DFT results

| compound | system | method | WBI of the Si–C bond to the leaving group | IAO-derived charge of the silicon center [e] | IAO partial charge of the leaving carbon atom [e] | Si-O WBO (newly formed bond) |
|---|---|---|---|---|---|---|
| the second intermediate in the aqueous cleavage of the Si-C bond of SiF3-CH2F (a cluster model of a low-k film, as made or after a plasma) by F⁻ | 3 further explicit waters, etchant at 1 mol/L, associative path; at this point: adduct | ωB97M-V/SMD//B3LYP-D4 | 0.67 | 1.89 | -0.38 | 0.36 |